DFT results

According to ωB97M-V//ωB97X-D3(BJ), gaseous Ru(CO)(PMe3) (name: carbonyl(trimethylphosphine)ruthenium) (remark: a ground state's spin is unsure) has a weight of Ru-centered 4d orbitals in the vertical-ionization hole orbital of 78 %, a weight of Ru-centered 5s orbitals in the vertical-ionization hole orbital of 17 % and an RMS radius of the orbital vacated by vertical ionization of 1.4 Å. At the ωB97M-V//ωB97X-D3(BJ) level, gaseous RuMe3 (name: trimethylruthenium) shows a weight of Ru-centered 4d orbitals in the vertical-ionization hole orbital of 91 %, a weight of H-centered 1s orbitals in the vertical-ionization hole orbital of 7 % and an RMS radius of the orbital vacated by vertical ionization of 1.3 Å. According to ωB97M-V//ωB97X-D3(BJ), gaseous RuOF2 (name: difluorooxoruthenium) has a weight of Ru-centered 4d orbitals in the vertical-ionization hole orbital of 76 %, a weight of F-centered 2p orbitals in the vertical-ionization hole orbital of 10 %, a weight of Ru-centered 5s orbitals in the vertical-ionization hole orbital of 9 % and an RMS radius of the orbital vacated by vertical ionization of 1.2 Å. According to ωB97M-V//ωB97X-D3(BJ), gaseous Ru(CO)2(PH3) (name: dicarbonyl(phosphine)ruthenium) has a weight of Ru-centered 4d orbitals in the vertical-ionization hole orbital of 81 %, a weight of Ru-centered 5s orbitals in the vertical-ionization hole orbital of 14 % and an RMS radius of the orbital vacated by vertical ionization of 1.3 Å.